Calculated properties

When a Bi atom occupying a Se lattice site in ordered PbSe0.5Te0.5 (No. 25) (sublattice concentration 1/8) is calculated with r²SCAN, the substitution energy is 1.99 eV.
When a sheet of InSiS3 (P-31m) (3 layers) is calculated with HSE12s, the electron affinity is 4.32 eV.
When BeZn4S5 (No. 160) is calculated with r2SCAN+D3(BJ)-ATM, the hole mass (harmonic mean over directions) is 0.459 m_e.
We ran v2-sregTM on Hf3RhCoCuAl3 (P-6) (remark: doubtful: the average over energy may be far from the value at the Fermi level itself, and can even change the other way) and found that its density of states within about 0.4 eV of the Fermi level is 0.408 states/eV per atom.